Calculated properties

Sn3CdPb2Te6 [P4/mmm, #123], uniaxially strained by -0.5% along [110] by PBEsol => atomic volume 30.9 Å^3/atom
Hg3SeTe2 [C222_1, #20] by WC => calculated E_gap 0.00 eV